Calculated properties

- thermal ALD of Rh on Rh(211) from RhCp(CO)2, then CH3OH, doses: 10 Pa for 2 s then 100 Pa for 10 s, with 5 s purges: a mean-field microkinetic model on optB88-vdW//rev-vdW-DF2 (worse than guessing on published processes) (remark: this model missed its lab check; every site acts as a step edge in the model; the precursor already loosens a ligand as it lands; the model has no sink for the precursor's carbon, so any that stays limits growth; no growth of Rh, with solid C favoured; that may be false, as this functional puts deposition too far uphill) net Rh growth per cycle at 100 °C 0.00 atoms/nm², net Rh growth per cycle at 200 °C 0.00 atoms/nm², net Rh growth per cycle at 300 °C 0.00 atoms/nm², net Rh growth per cycle at 400 °C 0.12 atoms/nm²